DFT results

AlNi [Pm-3m], substitutional indium impurity at the aluminum site / RPBE (remark: not checked against measurements) / formation energy relative to that of In's most stable site (extreme Ni-rich limit, where a native defect costs no energy) 0.00 eV / formation energy relative to that of In's most stable site (extreme Al-rich limit, where a native defect costs no energy) 0.00 eV / formation energy relative to that of In's most stable site (chemical potentials midway between their two extremes) 0.00 eV
AlRu [Pm-3m], substitutional indium impurity at the ruthenium site / DFT (PBEsol) (remark: not checked against measurements) / formation energy relative to that of In's most stable site (extreme Ru-rich limit, where a native defect costs no energy) 1.19 eV / formation energy relative to that of In's most stable site (extreme Al-rich limit, where a native defect costs no energy) 0.00 eV / formation energy relative to that of In's most stable site (chemical potentials midway between their two extremes) 0.06 eV
CoSi [P2_13], substitutional indium impurity at the cobalt site / DFT (PBEsol) (remark: not checked against measurements; may not be converged with the cell's size) / formation energy relative to that of In's most stable site (extreme Co-rich limit, where a native defect costs no energy) 4.15 eV / formation energy relative to that of In's most stable site (extreme Si-rich limit, where a native defect costs no energy) 0.08 eV / formation energy relative to that of In's most stable site (chemical potentials midway between their two extremes) 2.12 eV
TiSi2 [Fddd], In on Si's site, with a the shortest axis and c the longest / DFT (PBEsol) (remark: not checked against measurements) / formation energy relative to that of In's most stable site (extreme Ti-rich limit, where a native defect costs no energy) 0.00 eV / formation energy relative to that of In's most stable site (extreme Si-rich limit, where a native defect costs no energy) 1.96 eV / formation energy relative to that of In's most stable site (chemical potentials midway between their two extremes) 0.00 eV